First-principles data

Formula  Symmetry  Case  Theory  Result
Nb3Mo3Al2C4  P3m1  -  MS1  density of states within about 0.4 eV of the Fermi level 0.542 states/eV per atom
Na₂InGaH₄  Amm2, No. 38  +0.8% [001] uniaxial strain  PET-OMat-S (machine-learned potential)  energy relative to the unstrained cell 0.104 meV/atom; uniaxial stress, positive in tension 0.242 GPa